Simulation summary

- Ir2FeNi (I-4m2): HSE calculated band gap 0.0 eV
- Al2 Li1 Nb1 O6 (R3, No. 146): HSE12s calculated band gap 5.4 eV
- Nb3 Zn1 (Pm-3m, No. 221), constrained to the Zr3Zn lattice: WC calculated band gap 0.0 eV
- Mg1 O4 Sr3 (Cmmm, No. 65): DD-r2SCANH calculated band gap 6.1 eV
- C3 Hf1 Mo1 Ta1 (Imm2, No. 44): GGA-PBEsol calculated band gap 0.0 eV
- Nb1 W1 (Fd-3m, No. 227), -3% [001] uniaxial strain, lateral dimensions fixed: HSE calculated band gap 0.0 eV
- Ge1 O4 Zr1 (I41/a, No. 88), +0.8% equibiaxial strain in (100): DD-RSH-CAM calculated band gap 7.2 eV
- Lu1 O6 Sr2 W1 (C2/m, No. 12), +6.75% [100]/[010] shear strain: HSE12 calculated band gap 0.0 eV
- Ba1 Ca1 Cu1 (I4mm, No. 107): PBEsol+SOC calculated band gap 0.0 eV
- Hf2 Pt2 Sb1 Tl1 (I-42d, No. 122): revPBE0 calculated band gap 1.7 eV
- N6 Ta5 W1 (P-6, No. 174): N12 calculated band gap 0.0 eV
- N1 P1 Sc2 (P4/mmm, No. 123): HSE12 calculated band gap 0.0 eV